DFT results

ScZr<sub>2</sub>Cu<sub>3</sub>Al<sub>3</sub> (Amm2); r²SCAN; E<sub>f</sub> -0.5 eV atom⁻¹
Sc<sub>6</sub>PdP<sub>2</sub>Se<sub>3</sub> (C2/m); r²SCAN; mean ε2 over 800–2500 nm (interband only, no Drude term) 22